Calculated properties

Interstitial Mo in 4H-SiC in P63mc (4H polytype, charge +1, spin 1/2, about C3v symmetry, nucleus: C with 4 Si at 1.88 Å, 5.08 Å from the atom with the most spin, mean of 3 alike) was studied in DD-PBE0 on HSE06 geometries, where its carbon-13 contact hyperfine coupling equals 4.84 MHz, its dipolar part of the ¹³C hyperfine interaction, (A∥ − A_iso)/2 equals 0.64 MHz and its site spin magnetisation (Voronoi-cell integration) equals 0.005 electrons. Within r2SCAN on HSE06 geometries, the Li_C defect in diamond (carbon) (charge 0, spin 3/2, about C3v symmetry, nucleus: C with 4 C at 1.53 to 1.55 Å, 5.3 Å from the atom with the most spin, mean of 3 alike) (remark: in a test radical the isotropic part was over 25% off the all-electron value) is found to have a carbon-13 contact hyperfine coupling of 9.16 MHz and a dipolar part of the ¹³C hyperfine interaction, (A∥ − A_iso)/2 of 1.72 MHz.